Calculated properties

compound, space group, system, theory, average O–C bond length over 2 bonds to the defect O [angstrom]
C, Fd-3m, "Al on C's site next to O on C's site, charge 0, Cs symmetry", RPBE at r2SCAN's lattice, 1.464